Calculated properties

HfTa4 [No. 69] was studied in SevenNet-0 (machine-learned potential), where its lowest zone-centre optic mode frequency (negative when imaginary) equals 26.59 cm-1. Within PET-OMat-S (machine-learned potential), Cu3BS4 [No. 121] is found to have a lowest zone-centre optic mode frequency (negative when imaginary) of 91.26 cm-1. Within MACE-MPA-0 (machine-learned potential), ordered Sn0.25Si0.75S2 [No. 5] is found to have a lowest zone-centre optic mode frequency (negative when imaginary) of 75.39 cm-1. Co3GaC [No. 221] was studied in MACE-MPA-0 (machine-learned potential), where its lowest zone-centre optic mode frequency (negative when imaginary) equals 100.2 cm-1. Within PET-OMat-S (machine-learned potential), PdIn2 [No. 225] is found to have a lowest zone-centre optic mode frequency (negative when imaginary) of 120.5 cm-1. Mg2V3O8 [No. 12] was studied in MACE-MPA-0 (machine-learned potential), where its lowest zone-centre optic mode frequency (negative when imaginary) equals 69.19 cm-1. Within PET-OMat-S (machine-learned potential), YCoAl4 [Cmcm] is found to have a lowest zone-centre optic mode frequency (negative when imaginary) of 114.4 cm-1. Within PET-OMat-S (machine-learned potential), LuAu2 [No. 191] is found to have a lowest zone-centre optic mode frequency (negative when imaginary) of 44.14 cm-1. Within SevenNet-0 (machine-learned potential), TiTa2Mo6 [No. 162] is found to have a lowest zone-centre optic mode frequency (negative when imaginary) of 63.86 cm-1. Within MACE-MPA-0 (machine-learned potential), zinc aluminate (ZnAl2O4) [No. 111] is found to have a lowest zone-centre optic mode frequency (negative when imaginary) of 157.7 cm-1. Hf2NiSi3 [No. 69] was studied in MACE-MPA-0 (machine-learned potential), where its lowest zone-centre optic mode frequency (negative when imaginary) equals 30.54 cm-1. Ir2CoRuSi2 [No. 156] was studied in PET-OMat-S (machine-learned potential), where its lowest zone-centre optic mode frequency (negative when imaginary) equals 65.42 cm-1. Zr2FeSi3 [No. 194] was studied in DFT (PBEsol), where its lowest zone-centre optic mode frequency (negative when imaginary) equals 136.6 cm-1. C4F6 [No. 166] (+3% (0001) biaxial strain) was studied in HSE06+D3, where its lowest zone-centre optic mode frequency (negative when imaginary) equals -35.27 cm-1. Within MACE-MPA-0 (machine-learned potential), MgScInSiO6 [No. 146] is found to have a lowest zone-centre optic mode frequency (negative when imaginary) of 175.8 cm-1. HfZrTiSiSe8 [No. 82] was studied in MACE-MPA-0+D3(BJ) (machine-learned potential), where its lowest zone-centre optic mode frequency (negative when imaginary) equals 35.10 cm-1. Within PET-OMat-S (machine-learned potential), In2CuSb [No. 38] is found to have a lowest zone-centre optic mode frequency (negative when imaginary) of 49.56 cm-1. Within MACE-MPA-0 (machine-learned potential), Y3Au [No. 63] is found to have a lowest zone-centre optic mode frequency (negative when imaginary) of 43.19 cm-1. Within PET-OMAD-S (machine-learned potential), V7Cu [No. 229] is found to have a lowest zone-centre optic mode frequency (negative when imaginary) of 114.6 cm-1. Cs2NiBrCl5 [No. 107] was studied in DFT (PBEsol), where its lowest zone-centre optic mode frequency (negative when imaginary) equals 49.45 cm-1. Within DFT (PBEsol), Fe2CuCo2NiGa2 [P-4m2] is found to have a lowest zone-centre optic mode frequency (negative when imaginary) of 137.9 cm-1. Within r2SCAN meta-GGA, BaAu5 [P6/mmm] is found to have a lowest zone-centre optic mode frequency (negative when imaginary) of 26.87 cm-1. Ba5Cd [No. 12] was studied in HSE06 hybrid DFT, where its lowest zone-centre optic mode frequency (negative when imaginary) equals 32.92 cm-1. In4GeP2Te [No. 121] was studied in PET-OMAD-S+D3(BJ) (machine-learned potential), where its lowest zone-centre optic mode frequency (negative when imaginary) equals 43.25 cm-1.